DFT results

We ran harmonic transition-state theory on rev-vdW-DF2 on the reaction Mo(N(CH3)2)4* → Mo(CH3NCH2)(N(CH3)2)3* + H* on Mo(110) precovered with 9.1 NH per nm² (1.75 nm² cell) (remark: this method missed its lab check on clean surfaces' barriers; the layer rearranges into a higher form than its reference, and a lower one may exist; may be too fast, as any rise to the separated fragments isn't counted) and found that its log10(kf/s⁻¹) at 200 °C is 9.1, its log10(kf/s⁻¹) at 300 °C is 9.7, its log10(kf/s⁻¹) at 400 °C is 10.2 and its log10 of the reactive uptake coefficient at 300 °C, excluding site blocking by the layer is -3.1.